Simulation summary

InGaZnO₄ (amorphous), O atom (bonded to 1 In and 3 Zn; 3.97 Å from the defect) at interstitial H (charge +1; as a hydroxyl; nearest metals Ga at 2.3 Å, Zn at 2.4 Å, Zn at 2.6 Å, In at 2.8 Å and In at 2.8 Å) by DFT-r2SCAN (remark: such values missed their lab check; a learned potential made the glass; includes a lasting rearrangement of the glass) => quadrupole coupling C_Q of ¹⁷O 4.70 MHz, field-gradient asymmetry η 0.52
amorphous indium zinc oxide with an atomic In:Zn ratio of 1:2, O atom (bonded to 2 In and 2 Zn at 1.92 to 2.20 Å), pristine structure from quench run 2 by r2SCAN with semicore states (remark: such values missed their lab check; a learned potential made the glass) => quadrupole coupling C_Q of ¹⁷O -3.90 MHz